Calculated properties

| compound | symmetry | case | theory | result |
|---|---|---|---|---|
| MgCdHg2Se4 | I-42m | +1.6% uniaxial strain along [100] | PET-OMAD-S+D3(BJ) (machine-learned potential) | frequency of the lowest Γ-point optical mode (negative values denote imaginary frequencies) 14.44 cm⁻¹ |
| sodium aluminate | I-42d | - | PET-OMat-S (machine-learned potential) | atomic volume 12.6 Å3/atom |
| MoTiCN | I-4m2 | at the lattice parameters of TiNbCN | vdW-DF3-opt1 | calculated energy gap 0.00 eV |
| ordered TaMo0.5W2.5 | P-4m2 | - | DFT (PBEsol) | average DOS within approximately ±0.2 eV of the Fermi level 0.389 states/eV per atom; polycrystalline shear modulus in the Voigt-Reuss-Hill approximation 125.7 GPa; E_Hill 329.4 GPa; second-order elastic constant C11 455.6 GPa; second-order elastic constant C12 222.3 GPa; second-order elastic constant C13 188.5 GPa |